{"compound": "two-atom system of uncharged Sb and Xe in free space", "system": "lowest-lying state found, unrestricted orbitals", "method": "scalar-relativistic r2SCAN", "net unpaired electron count at an internuclear distance of 3.75 Å": 3, "net unpaired electron count at an internuclear distance of 4 Å": 3}
{"compound": "fluorinated (-111) facet of m-ZrO2 carrying 18.0 F per square nanometre", "system": "ligand transfer F* + Ga(NMe2)3 → NMe2* + GaF(NMe2)2, which hands NMe2 to a top Zr atom (originally bonded to 5 F and 3 O), surface unit cell of 1.33 nm²", "method": "HSE06-D3(BJ)//r2SCAN+rVV10", "remark": "not checked against measurements; the starting site has a lower form; the surface is metastable, as it has a lower form", "E_ads of the reactant prior to reaction (more negative = stronger binding) [eV]": -1.20, "ΔE (separated reactants → separated products) [eV]": 0.21, "reaction energy to the adsorbed products, referenced to the separated reactants, excluding desorption [eV]": -1.40, "desorption energy of the product molecule [eV]": 1.61, "energy change of reaction at infinite separation of reactants and products, using the lowest-energy form of the surface found [eV]": 0.12}